## CaCdSn2As4 (I-4), (100) surface plane
r²SCAN+rVV10 results
γ_surf: 0.63 J/m2

## CuNiV4O12 (C2)
r²SCAN+U results
remark: without scattering by spins
lattice thermal conductivity along the a axis at room temperature from the Boltzmann transport equation with r2SCAN+U: 2.04 W m-1 K-1
r2SCAN+U phonon thermal conductivity in the b direction at room temperature from the Boltzmann transport equation: 2.09 W m-1 K-1
c-axis lattice thermal conductivity at room temperature from the Boltzmann transport equation with r2SCAN+U: 2.74 W m-1 K-1
phonon thermal conductivity κ_ph in the direction where it is highest, from the Boltzmann equation with r2SCAN+U at room temperature: 2.80 W m-1 K-1
average lattice thermal conductivity of the isotopically pure crystal at room temperature (BTE, r2SCAN+U): 2.20 W m-1 K-1